First-principles data

Calculations on the Ac2S3 (01-12) surface (space group R-3c, #167) with r2SCAN meta-GGA yield a VBM depth below vacuum of 5.0 eV.

Calculations on the Mg4N12TeV6 (110) surface (space group I-43m, #217) with r2SCAN meta-GGA yield a VBM depth below vacuum of 5.7 eV.

Calculations on the Be2C2Si (100) surface (space group P-4m2, #115) with r2SCAN meta-GGA yield a VBM depth below vacuum of 4.0 eV.

Calculations on the PtSSi (010) surface (space group Pca2_1, #29) with r2SCAN meta-GGA yield a VBM depth below vacuum of 6.0 eV.

With r2SCAN+rVV10, we obtain for the B5GeSi (010) surface (space group Cm, #8) a VBM depth below vacuum of 4.9 eV.

Calculations on the (001) surface of LiScO2 (space group I41/amd) with r2SCAN meta-GGA yield a VBM depth below vacuum of 5.0 eV.

Calculations on the CrO4Ta (11-1) surface (space group P2/c, #13) with r2SCAN meta-GGA yield a VBM depth below vacuum of 6.1 eV.

Calculations on the (101) surface of Na3BeF5 (space group I4/mcm) with r2SCAN meta-GGA yield a VBM depth below vacuum of 7.2 eV.

With r2SCAN+rVV10, we obtain for the BaGeSe2 (010) surface (space group Cc, #9) a VBM depth below vacuum of 3.9 eV.

Calculations on the (010) surface of PON (space group Cc) with r2SCAN meta-GGA yield a VBM depth below vacuum of 8.7 eV.

With r2SCAN meta-GGA, we obtain for the MnO2 (110) surface (space group Pbcn, #60) a VBM depth below vacuum of 7.0 eV.

With r2SCAN meta-GGA, we obtain for the rutile-type FeO2 (110) surface a VBM depth below vacuum of 7.6 eV.